Formula; Space group; System; Theory; Density of states within about 0.2 eV of the Fermi level [states/eV per atom]
Ba2IrPtIn4; Amm2; +2% uniaxial strain along [010]; optPBE-vdW; 0.418